Simulation summary

* β-Si3N4(0001) with 6.0 Si-H and 6.0 NH per nm², reaction Si-H* + RuCp2 → Si-Ru(C5H5)* + CpH (RuCp2 = bis(cyclopentadienyl)ruthenium), 1.50 nm² cell: optB88-vdW//r²SCAN+rVV10 (remark: r2SCAN+rVV10 missed its lab check on barriers; a lower path may exist) activation energy from the adsorbed state 2.48 eV, apparent activation energy relative to the separated reactants 1.75 eV
* α-cristobalite SiO2(101) with 4.9 OCH3 per nm², reaction C-H* + RuO4 → C-(RuO4·H)*, 1.63 nm² cell: r²SCAN+rVV10 H–O separation at the saddle point for the bond that forms 1.17 Å, O–C separation at the saddle point for the bond that forms 2.46 Å, dTS(C–H) of the bond cleaved in the reaction 1.40 Å, lower bound on the magnitude of the imaginary vibrational frequency at the transition state 786 1/cm, ZPE correction to the transition-state energy, relative to the separated reactants -0.10 eV
* TiN(100) (clean surface), reaction CoCp2 → C10H9Co* + H* (by C-H scission, with the H going to the surface's N; CoCp2 = bis(cyclopentadienyl)cobalt), 1.16 nm² surface unit cell, gas-phase pressure of 10 Pa: transition-state theory on optB88-vdW//r²SCAN+rVV10 (remark: r2SCAN+rVV10 missed its lab check on sticking probabilities; with estimated vibrations) log10(k/s⁻¹) from the adsorbed state at 250 °C 1.6
* amorphous HfO2 with 6.7 OH/nm², diethylzinc adsorbed on a full inhibitor layer of (dimethylamino)trimethylsilane (bound by SiMe3(NMe2) + H* → SiC3H9* + C2H7N; 2.5 per nm²), less one molecule per cell,, 1.19 nm² surface unit cell, gas-phase pressure of 10 Pa: transition-state theory on optB88-vdW//r²SCAN+rVV10 (remark: not checked against measurements; one patch of a glass that a learned potential made; with estimated vibrations) log10 of the fractional coverage of physisorbed or chemisorbed intact molecules in equilibrium with the gas at 250 °C, not counting reactions -4.3
* bare Cu(111) slab, reaction [C5H9O2]* + Ru(tmm)(CO)3 → [C5H9O2]Ru(tmm)(CO)2* + CO (Ru(tmm)(CO)3 = tricarbonyl(trimethylenemethane)ruthenium) at a full inhibitor layer of pivalic acid (bound by tBuCOOH → C5H9O2* + ½ H2; 3.4 per nm²), 1.48 nm² surface unit cell, gas-phase pressure of 10 Pa: transition-state theory on r²SCAN+rVV10 (remark: not checked against measurements; a higher saddle may lie on the way; an unconfirmed saddle; with estimated vibrations) log10 A (s⁻¹), reaction from the adsorbed state, 250 °C 12.6, log10(k/s⁻¹) from the adsorbed state at 250 °C -13.5
* amorphous Ta2O5 with 4.7 OH per nm² on which Ru(chd)(CO)3 has adsorbed as Ru(chd)(CO)2* with release of CO, reaction Ru(chd)(CO)2* + H2 → Ru(chd)(CO)(H2)* + CO, cell footprint 1.27 nm²: r²SCAN+rVV10 (remark: not checked against measurements; one patch of a glass that a learned potential made; the ligand could probably leave far faster unaided; the precursor's own reaction is doubtful; the slab has a lower form) activation energy from the adsorbed state 1.77 eV, apparent activation energy relative to the separated reactants 1.67 eV
* bare Ru(0001) slab, reaction CoCp2 → C10H9Co* + H* (by C-H scission; CoCp2 = bis(cyclopentadienyl)cobalt) at a full inhibitor layer of (dimethylamino)trimethylsilane (bound by SiMe3(NMe2) → SiC5H14N* + ½ H2; 1.9 per nm²), less one molecule per cell,, cell footprint 1.57 nm²: rev-vdW-DF2//r²SCAN+rVV10 (remark: not checked against measurements; an unconfirmed saddle) apparent activation energy relative to the separated reactants -1.08 eV, activation energy from the adsorbed state 0.26 eV, ΔETS = ETS(with inhibitor) − ETS(without inhibitor), best site on each surface 0.35 eV
* amorphous Al2O3 with 7.2 OH per nm², carrying the product of O-H* + Ru(acac)2(CO)2 → O-Ru(acac)(CO)2* + Hacac, reaction Ru(acac)(CO)2* + H2 → RuH(CO)2* + Hacac, 2.22 nm² cell: ωB97M-V//r²SCAN+rVV10 (remark: not checked against measurements; one patch of a glass that a learned potential made; the slab has a lower form) activation energy from the adsorbed state 1.13 eV, apparent activation energy relative to the separated reactants 0.23 eV, ΔE_rxn (separated reactants → adsorbed products) -0.69 eV, reaction energy from the separated reactants to the separated products 0.41 eV, reaction energy from the separated reactants to the separated products, with the surface annealed 0.18 eV, energy required to desorb the gaseous product 1.10 eV